Simulation summary

Calculations on the La(Al)–H(i) pair in α-Al2O3 (charge -1, C1 symmetry, local vibrational mode: the 3rd highest of 3) with r2SCAN yield a mode kinetic energy fraction on the defect H of 0.89, a squared amplitude of the normalised mass-weighted eigenvector on one O atom at a distance of 2.01 Å from the defect H of 0.04, a squared amplitude of the normalised mass-weighted eigenvector on one O atom at a distance of 2.10 Å from the defect H of 0.02 and an angle of the mode eigenvector to the crystallographic c axis at the defect's hydrogen atom of 89 degrees. Calculations on hydrogen interstitial defect in amorphous In-Ga-Zn oxide of metal composition In:Ga:Zn = 1:3:6 (154-atom supercell, sample 6) with HSE06 (relaxed in HSE06) (remark: a learned potential made the glass; not checked against measurements; the RPA puts such levels lower in energy) yield an E_c − E(+1/-1) between the ground-state sites of the two charge states (q = -1: hydride only) of -0.58 eV and an E_CBM − ε(+1/-1), each charge state in its own ground-state site of -0.25 eV.